Simulation summary

Formula  Symmetry  Case  Theory  Result
Sn2CuAs3  Cc, #9  S at the As position (SAs) (site 2 of 3), 1 out of 18  DFT (r2SCAN)  calculated E_LUMO − E_HOMO 0.000 eV
CuRhSr2O6  -  (100) thin film, t ≈ 10 Å, outermost O atoms replaced with S  hybrid DFT (HSE06)  net spin moment 0.20 μB per atom
Al2Cu3Pd4  P-3m1, #164  -  PET-OMat-S (machine-learned potential)  Hill-averaged shear modulus GH 43.12 GPa; Hill-averaged Young's modulus 118.2 GPa; C11 246.2 GPa; C12 123.9 GPa; C13 95.49 GPa; C33 248.8 GPa
Ga3ZnLa  I4mm, #107  Al at the Ga position (AlGa) (5-fold site), 1 out of 15  WC  density of states within about 0.4 eV of the Fermi energy 0.273 states/eV per atom
Sc2CF2  -  2D slab  GAM  E_vac − E_VBM 4.86 eV
LiO (dilithium peroxide)  C2/m, #12  Mg at the Li position (MgLi), 1 out of 24  r²SCAN+rVV10  M_tot per cell 1 Bohr magnetons; highest spin magnetic moment among all atomic sites 0.470 Bohr magnetons
CuSr2Ba  R3m, #160  -  DFT (r2SCAN)  unit-cell edge length a 4.462 Å; cell length c 32.69 Å
ScRhAu2  I-4m2  -  SG4  density of states within about 0.2 eV of the Fermi energy 0.442 states/eV per atom; Fermi velocity averaged over the Fermi surface 4.725 10⁵ m/s